According to PBEsol, a (100)-oriented surface of RhAuPb4 [I422, no. 97] (13.9 Å slab) has a work function of 3.80 eV.
At the GFN1-xTB (tight binding) level, ordered Ge0.9Si0.1 [I-4m2, no. 119] shows a theoretical gap between the highest occupied and lowest unoccupied levels of 0.000 eV.
At the PBEsol level, neutral Ge_Si (site 2 of 3) in ordered Ge0.625Si0.375 [P1, no. 1] (simulation box of 32 atoms) shows an average outward displacement of the defect's nearest neighbors of 0.040 Å and a largest displacement of a host atom of 0.041 Å.
At the PBEsol level, Au_Pt (site 1 of 2) in Ru5Pt3 [C2, no. 5] (8.33% Au doping) shows an a-axis lattice constant of 9.159 Å, a b-axis lattice constant of 4.714 Å, a lattice parameter c of 5.453 Å, an average of the 12 shortest interatomic distances from the doping site of 2.749 Å and a relative change in mean atomic volume of 0.397 %.